[r²SCAN+rVV10] one Co atom on free-standing monolayer GaS with one S vacancy in the upper face, where it lands from below (remark: this method missed its lab check): height above the sheet's mid-plane = -3.19 Å
[r²SCAN+rVV10] one antimony atom on an unsupported 1T-phase PtSe2 monolayer with one selenium vacancy on the upper side, relaxed adsorption configuration, approached from below (remark: this method missed its lab check): height above the sheet's mid-plane = -2.49 Å
[r²SCAN+rVV10] single Rh atom on freestanding 1H-WS2 monolayer with one S vacancy in the top S layer, relaxed adsorption configuration, approached from below (remark: this method missed its lab check): height above the sheet's mid-plane = -2.73 Å
[r²SCAN+rVV10] single Ne atom on a freestanding 1H-WS2 monolayer with one S vacancy in the top surface, in its physisorption well on the upper side: height above the sheet's mid-plane = 3.64 Å, lateral distance from the defect's centre = 0.14 Å, Bader charge of Ne = -0.02 e, shortest distance from the guest Ne to the sheet's W = 4.00 Å, shortest distance from the guest Ne to the sheet's S = 3.58 Å, largest displacement of an atom of the sheet = 0.00 Å
[r²SCAN+rVV10] single Ti atom on free-standing monolayer 1H-MoS2 with one S of the top layer substituted by O, relaxed adsorption configuration, approached from below (remark: this method missed its lab check): height above the sheet's mid-plane = -2.98 Å
[r²SCAN+rVV10] single Mo atom on freestanding 1H-WSe2 monolayer with one Se vacancy in the top Se layer, relaxed adsorption configuration, approached from below (remark: this method missed its lab check): height above the sheet's mid-plane = -3.51 Å
[r²SCAN+rVV10] single Ta atom on free-standing monolayer 1H-WS2 with one S of the top layer substituted by O, relaxed adsorption configuration, approached from below (remark: this method missed its lab check): height above the sheet's mid-plane = -3.08 Å
[r²SCAN+rVV10] one In atom on free-standing monolayer 1T-ZrS2 with one S vacancy in the upper face, at the transition state for passing through (remark: the saddle is unconfirmed): height above the sheet's mid-plane = -0.56 Å, Bader charge of In = 0.45 e, shortest In-S distance = 2.46 Å, shortest In-Zr distance = 2.73 Å, deformation energy of the sheet = 3.00 eV
[r²SCAN+rVV10] one Zr atom on free-standing monolayer h-BN with a single N vacancy, where it lands from above (remark: this method missed its lab check): height above the sheet's mid-plane = 1.98 Å
[rev-vdW-DF2] single Sc atom on freestanding 1H-TaS2 monolayer with one S vacancy in the top S layer, relaxed adsorption configuration, approached from below (remark: the same calculation in r2SCAN+rVV10 missed its lab check): height above the sheet's mid-plane = -2.68 Å
[r²SCAN+rVV10] one iridium atom on an unsupported 1T-phase HfSe2 monolayer with one selenium vacancy on the upper side, where the adatom comes to rest after approaching the upper face (remark: this method missed its lab check): height above the sheet's mid-plane = 1.53 Å
[r²SCAN+rVV10] single Cr atom on free-standing monolayer 1H-WSe2 with a V_WSe3 vacancy complex (one W and three neighbouring Se, cut from the upper face), relaxed adsorption configuration, approached from below (remark: this method missed its lab check): height above the sheet's mid-plane = -0.35 Å
[r²SCAN+rVV10] single Pt atom on free-standing monolayer 1H-WSe2 with one Se of the top layer substituted by O, relaxed adsorption configuration, approached from below (remark: this method missed its lab check): height above the sheet's mid-plane = -2.80 Å
[r²SCAN+rVV10] one Sn atom on free-standing monolayer InSe with one Se vacancy in the upper face, at the transition state for passing through: height above the sheet's mid-plane = -2.75 Å, Bader charge of Sn = 0.77 e, Hirshfeld moment of Sn = 0.00 μB, net spin moment = 0 μB, shortest Sn-Se distance = 2.70 Å, shortest Sn-In distance = 3.07 Å
[r²SCAN+rVV10] one Li atom on free-standing monolayer GaS with one S vacancy in the upper face, where it lands from above (remark: this method missed its lab check): height above the sheet's mid-plane = 3.59 Å
[rev-vdW-DF2] one Ni atom on free-standing monolayer 1H-NbS2 with one S vacancy in the upper face, where it lands from below (remark: the same calculation in r2SCAN+rVV10 missed its lab check): height above the sheet's mid-plane = -1.82 Å
[r²SCAN+rVV10] single Cu atom on freestanding GaS monolayer with one S vacancy in the top S layer, relaxed adsorption configuration, approached from below (remark: this method missed its lab check): height above the sheet's mid-plane = -3.31 Å
[r²SCAN+rVV10] single Ru atom on freestanding 1H-MoS2 monolayer with one S vacancy in the top S layer, activated state for permeation through the membrane: height above the sheet's mid-plane = -0.57 Å, Bader charge of Ru = 0.09 e, Hirshfeld moment of Ru = 0.49 μB, net spin moment = 0 μB, shortest Ru-Mo distance = 2.14 Å, shortest Ru-S distance = 2.23 Å
[r²SCAN+rVV10] one Sb atom on free-standing monolayer 1T-ZrS2 with one S vacancy in the upper face, where it lands from below (remark: this method missed its lab check): height above the sheet's mid-plane = -3.01 Å
[r²SCAN+rVV10] single Sb atom on free-standing monolayer 1H-MoSe2 with a V_MoSe3 vacancy complex (one Mo and three neighbouring Se, cut from the upper face), activated state for permeation through the membrane: height above the sheet's mid-plane = -1.10 Å, Bader charge of Sb = 0.43 e, Hirshfeld moment of Sb = 0.07 μB, net spin moment = 1 μB, shortest Sb-Se distance = 2.63 Å, shortest Sb-Mo distance = 2.64 Å
[r²SCAN+rVV10] one zinc atom on an unsupported 1T-phase SnS2 monolayer with one sulfur vacancy on the upper side, activated state for permeation through the membrane: height above the sheet's mid-plane = 0.43 Å, Bader charge of Zn = 0.44 e, Hirshfeld moment of Zn = 0.00 μB, net spin moment = 0 μB, shortest Zn-S distance = 2.32 Å, shortest Zn-Sn distance = 2.48 Å
[r²SCAN+rVV10] single Y atom on freestanding 1H-MoS2 monolayer with one S vacancy in the top S layer, relaxed adsorption configuration, approached from below (remark: this method missed its lab check): height above the sheet's mid-plane = -3.00 Å
[r²SCAN+rVV10] one potassium atom on an unsupported 1T-phase TiS2 monolayer with one sulfur vacancy on the upper side, activated state for permeation through the membrane: height above the sheet's mid-plane = -1.06 Å, Bader charge of K = 0.77 e, Hirshfeld moment of K = 0.00 μB, net spin moment = 2.99 μB, shortest K-S distance = 2.71 Å, shortest K-Ti distance = 3.42 Å
[r²SCAN+rVV10] one tungsten atom on an unsupported 1T-phase SnS2 monolayer with one sulfur vacancy on the upper side, activated state for permeation through the membrane: height above the sheet's mid-plane = -2.28 Å, Bader charge of W = 1.32 e, Hirshfeld moment of W = 1.99 μB, net spin moment = 2 μB, shortest W-S distance = 2.23 Å, deformation energy of the sheet = 3.80 eV